DFT results

* Ru2CoCuAl4, (110) film, about 8 Å thick: optPBE-vdW work function 4.88 eV
* Mg₄Cu₅Zn [P4/mmm]: GGA-PBEsol lowest optical phonon at the zone centre (negative if imaginary) 71.68 cm⁻¹
* beta-Sr₂SiO₄, nickel replacing silicon, 1 in 4: HSE substitution energy 8.59 eV
* Ga₇Te₁₀ [R32], lead replacing tellurium (site 1 of 5), 1 in 20: DSH (remark: doubtful) calculated widest gap near the Fermi level 0.809 eV, calculated gap between filled and empty levels 0.809 eV
* thoreaulite (Ta₂SnO₆), scandium replacing tantalum, 1 in 8: RS-DDH calculated widest gap near the Fermi level 2.101 eV, calculated gap between filled and empty levels 2.101 eV
* Ca₃Mg₃In₂ [P6̄2m], neutral vacancy on the indium sublattice, 24-atom cell: sX-LDA density of states within about 0.4 eV of the Fermi level 0.642 states/eV per atom
* VNb4O12 [P1], neutral F interstitial, 34-atom cell: HSE (remark: doubtful) calculated widest gap near the Fermi level 2.423 eV
* ZrTiZn₄ [F4̄3m], nickel replacing zinc, 1 in 16: r²SCAN (remark: doubtful) net spin moment of the cell 9.975 μB